{"compound": "YSb₃S₆", "space_group": "P2₁/m", "method": "r2SCAN+rVV10", "bulk over shear modulus": 1.71, "longitudinal sound speed [km/s]": 3.74, "transverse sound speed [km/s]": 2.14, "mean sound speed [km/s]": 2.38, "Debye temperature [K]": 244, "minimum lattice thermal conductivity [W/(m K)]": 0.53}
{"compound": "Rh₂Zn₃Sn₂", "space_group": "P6₃/mmc", "method": "r2SCAN", "remark": "metallic, and in good metals electrons carry most of the heat", "bulk over shear modulus": 3.09, "longitudinal sound speed [km/s]": 4.54, "transverse sound speed [km/s]": 2.16, "mean sound speed [km/s]": 2.43, "Debye temperature [K]": 279, "minimum lattice thermal conductivity [W/(m K)]": 0.73}